Crystal & Symmetry & Theory & Bulk modulus [GPa] \\
\hline
Nb$_3$C$_2$ & Pnma & MACE-MPA-0 (machine-learned potential) & 249 \\